DFT results

Within r²SCAN, CaNiSi (space group Pnma, #62) is found to have a bulk modulus B of 87 GPa.
InSb$_{2}$Se$_{3}$ (space group C2/m, #12) was studied in r2SCAN+rVV10, where its bulk modulus B equals 24 GPa.
Within r2SCAN+rVV10, Mg$_{4}$NiRh (space group P6$_{2}$22, #180) is found to have a bulk modulus B of 79 GPa.
Sc$_{3}$Au$_{5}$ (space group P4/mmm, #123) was studied in r²SCAN, where its bulk modulus B equals 126 GPa.
Within r2SCAN+rVV10, Zr$_{3}$Tc$_{2}$In (space group P$\bar{3}$m1, #164) is found to have a bulk modulus B of 155 GPa.
CuAu$_{5}$Si (space group P4/mmm, #123) was studied in r²SCAN, where its bulk modulus B equals 145 GPa.
Ce$_{3}$AlC (space group Pm$\bar{3}$m, #221) was studied in r²SCAN, where its bulk modulus B equals 59 GPa.
K$_{2}$Nb$_{5}$O$_{9}$ (space group P4/mmm, #123) was studied in r²SCAN, where its bulk modulus B equals 197 GPa.
Within r²SCAN, bismuth oxyselenide (space group I4/mmm, #139) is found to have a bulk modulus B of 87 GPa.
Mg$_{3}$WO$_{6}$ (space group R3, #146) was studied in r²SCAN, where its bulk modulus B equals 156 GPa.
Within r²SCAN, BaGd2Se6 (space group Immm) is found to have a bulk modulus B of 46 GPa.
thorium dodecaboride (space group Fm$\bar{3}$m, #225) was studied in r²SCAN, where its bulk modulus B equals 234 GPa.
Within r²SCAN, Ti6C2N (space group C2/m) is found to have a bulk modulus B of 147 GPa.
Within r²SCAN, AlMoO$_{4}$ (space group Cmmm, #65) is found to have a bulk modulus B of 245 GPa.
Zr$_{2}$GaSb$_{3}$ (space group P$\bar{4}$m2, #115) was studied in GGA-PBEsol, where its bulk modulus B equals 102 GPa.
Within r2SCAN+rVV10, Pm$_{4}$HgSe$_{3}$ (space group I4/mmm, #139) is found to have a bulk modulus B of 76 GPa.
Within r²SCAN, platinum digermanide (space group Pnnm, #58) is found to have a bulk modulus B of 127 GPa.
ScMnAl$_{4}$ (space group I4/mmm, #139) was studied in r²SCAN, where its bulk modulus B equals 93 GPa.
Within r²SCAN, Gd$_{11}$LuAl$_{20}$O$_{48}$ (space group F222, #22) is found to have a bulk modulus B of 185 GPa.
Within r²SCAN, YS2 (space group P21/c) is found to have a bulk modulus B of 85 GPa.
SrAu$_{5}$ (space group P6/mmm, #191) was studied in r²SCAN, where its bulk modulus B equals 103 GPa.
Within r2SCAN+rVV10, cubic potassium hexafluorosilicate is found to have a bulk modulus B of 29 GPa.
magnesium orthovanadate (space group Cmce, #64) was studied in r²SCAN, where its bulk modulus B equals 120 GPa.
GaAl$_{2}$P$_{3}$ (space group Pmn2$_{1}$, #31) was studied in r²SCAN, where its bulk modulus B equals 90 GPa.
Within r²SCAN, Cs$_{6}$OBr$_{4}$ (space group R$\bar{3}$c, #167) is found to have a bulk modulus B of 11 GPa.
Within r2SCAN+rVV10, aragonite-type lanthanum borate is found to have a bulk modulus B of 117 GPa.
Within r²SCAN, Cu3CrTe4 (space group P-43m) is found to have a bulk modulus B of 30 GPa.
Within r2SCAN+U, LiTiVO$_{4}$ (space group P4$_{3}$, #78) is found to have a bulk modulus B of 130 GPa.
kesterite Ag$_{2}$ZnSnTe$_{4}$ was studied in r2SCAN+rVV10, where its bulk modulus B equals 47 GPa.
Within r²SCAN, ZnSiAsP (space group I212121) is found to have a bulk modulus B of 85 GPa.
Within r²SCAN, Lu$_{7}$Nb$_{8}$VC$_{16}$ (space group P$\bar{1}$, #2) is found to have a bulk modulus B of 221 GPa.
PtCuIn$_{4}$ (space group P4/mmm, #123) was studied in r²SCAN, where its bulk modulus B equals 86 GPa.